DFT results

Crystal, Symmetry, System, Theory, Remark, Isotropic hyperfine parameter A_iso of ¹⁴N [MHz], ¹⁴N anisotropic hyperfine constant b (A∥ = a + 2b) [MHz], ¹⁴N quadrupole coupling constant e²qQ/h [MHz], Integrated spin magnetization in the atom's Voronoi volume [electrons]
beta-trisilicon tetranitride, -, "Ge at the N position (Ge_N), charge -2, spin 1/2, on the N site with 3 Si at a mean 1.74 Å, about Cs symmetry, nucleus: N with 3 Si at 1.71 to 1.74 Å, 4.5 Å from the atom with the most spin, mean of 2 alike", DD-PBE0 on HSE06 geometries, this charge is never the stable one, 5.47, 0.31, -2.09, 0.008
wurtzite gallium mononitride, "P6_3mc, hexagonal", "vacancy on the N sublattice (V_N), charge 0, spin 1/2, about Cs symmetry, nucleus: N with 4 Ga at 1.94 to 1.95 Å, 1.95 Å from the atom with the most spin", PBEsol on HSE06 geometries, -, 28.7, 2.51, 0.24, 0.061